First-principles data

r²SCAN gives Si on La's site in rhombohedral LaAlO3 in R-3c a Bader charge of the Si atom (defect charge +1) of 3.25 e and a Bader charge of the Si atom (defect charge -1) of 1.70 e.